DFT results

alpha-Al2O3 (space group R-3c), Bi on Al's site, charge -1, spin 1/2, about C3 symmetry, nucleus: Al with 6 O at 1.80 to 1.99 Å, 3.92 Å from the atom with the most spin, mean of 3 alike
functional: HSE06
remark: the isotropic part lacks core polarization
a_iso(²⁷Al): 4.17 MHz
axial part b of the aluminum-27 hyperfine interaction (A∥ = A_iso + 2b): 0.51 MHz

wurtzite aluminum nitride (space group #186), Zn_{Al}-V_{N} complex, charge +1, spin 1/2, about Cs symmetry, nucleus: Al with 3 N at 1.82 to 1.83 Å, 3.53 Å from the atom with the most spin
functional: HSE06
remark: the isotropic part lacks core polarization
a_iso(²⁷Al): -2.09 MHz
axial part b of the aluminum-27 hyperfine interaction (A∥ = A_iso + 2b): 5.32 MHz